Q: What does r²SCAN+rVV10 give for P6222 NbGe2(10-10) on P42/mnm MgF2(110)?
A: The minimum distance across the interface d_min is 2.11 Å and the interfacial dipole is -0.0148 eV.

Q: What does r²SCAN+rVV10 give for a Sc2O2S(0001)/Si(111) stack?
A: The minimum distance across the interface d_min is 1.79 Å.